r2SCAN+rVV10 gives the reaction O-H* + Ru(EtCp)2 → O-Ru(EtCp)* + EtCpH (Ru(EtCp)2 = bis(ethylcyclopentadienyl)ruthenium) at a full inhibitor layer of 1,3-diisopropylimidazol-2-ylidene (bound by IiPr + H* → C9H17N2*; 0.7 per nm²) on methylated amorphous SiO2 (a model of SiOCH), with 2.8 Si-CH3 and 1.4 OH per nm² (1.45 nm² cell) (remark: one patch of a glass that a learned potential made; the slab may have a lower form) a net Bader charge of the reacting O atom at the TS of -1.44 e, a net Bader charge of the reacting H atom at the TS of 0.39 e, a net Bader charge of the reacting Ru atom at the TS of 0.82 e and a net Bader charge of the reacting C atom at the TS of -0.18 e.

r2SCAN+rVV10 predicts that the reaction O-H* + MoOCl4 → O-MoOCl3* + HCl at a full inhibitor layer of acetic acid (bound by AcOH + OH* → C2H3O2* + H2O; 5.4 per nm²) on amorphous Al2O3 with 7.2 OH per nm² (1.11 nm² cell) (remark: one patch of a glass that a learned potential made; the reference layer relaxed to a lower form; the slab has a lower form) has a net Bader charge of the reacting O atom at the TS of -1.27 e, a net Bader charge of the reacting H atom at the TS of 0.51 e, a net Bader charge of the reacting Mo atom at the TS of 2.52 e and a net Bader charge of the reacting Cl atom at the TS of -0.59 e.